We ran hybrid DFT (HSE06) on the point defect As_Si in beta-Si3N4 (charge 0, spin 1/2, about Cs symmetry, nucleus: N with 3 Si at 1.72 to 1.74 Å, 4.52 Å from the atom with the most spin, mean of 2 alike) (remark: this charge is never the stable one) and found that its integrated p spin density inside the atomic PAW sphere is 0.005 electrons. We ran hybrid DFT (HSE06) on the point defect As_Zr in monoclinic ZrO2 (charge 0, spin 1/2, about C1 symmetry, nucleus: O with 1 As at 1.81 Å and 2 Zr at 2.16 to 2.21 Å, 1.81 Å from the atom with the most spin) (remark: this charge is never the stable one) and found that its integrated p spin density inside the atomic PAW sphere is 0.110 electrons. When the point defect V_Ga in wurtzite GaN (P63mc) (charge -1, spin 1, about Cs symmetry, nucleus: N with 3 Ga at 1.86 to 1.87 Å, 3.48 Å from the atom with the most spin, mean of 2 alike) is calculated with hybrid DFT (HSE06), the integrated p spin density inside the atomic PAW sphere is 0.046 electrons. We ran hybrid DFT (HSE06) on the point defect Ni_Ga in beta-Ga2O3 (charge 0, spin 1/2, on the Ga site with 6 O at a mean 2.00 Å, about C1 symmetry, nucleus: O with 2 Ga at 1.85 to 1.96 Å and 1 Ni at 1.91 Å, 1.91 Å from the atom with the most spin) and found that its integrated p spin density inside the atomic PAW sphere is -0.015 electrons. We ran hybrid DFT (HSE06) on the Mg_Zn–Zn_Ga complex in InGaZnO4 (P2/m) (Ga and Zn ordered in rows, charge 0, spin 1/2, about C1 symmetry, nucleus: O with 1 Ga at 1.94 Å, 1 Mg at 2.04 Å and 1 Zn at 2.08 Å, with the most spin) and found that its integrated p spin density inside the atomic PAW sphere is 0.641 electrons. We ran hybrid DFT (HSE06) on interstitial H next to interstitial O in α-Al2O3 (R-3c) (charge 0, spin 1/2, about C1 symmetry, nucleus: O with 4 Al at 1.83 to 2.04 Å, 3.81 Å from the atom with the most spin) (remark: this charge is never the stable one) and found that its integrated p spin density inside the atomic PAW sphere is 0.019 electrons. We ran hybrid DFT (HSE06) on C on O's site next to P on Si's site in alpha-quartz SiO2 (P3221) (charge 0, spin 1/2, about C1 symmetry, nucleus: O with 2 Si at 1.61 to 1.63 Å, 2.81 Å from the atom with the most spin) and found that its integrated p spin density inside the atomic PAW sphere is 0.019 electrons. When the point defect Al_Hf in HfO2 (Pca21) (charge 0, spin 1/2, about C1 symmetry, nucleus: O with 1 Al at 1.98 Å and 2 Hf at 2.04 to 2.15 Å, 2.45 Å from the atom with the most spin) is calculated with hybrid DFT (HSE06) (remark: a lower, rearranged state exists; the electron may be partly the host's own), the integrated p spin density inside the atomic PAW sphere is 0.092 electrons.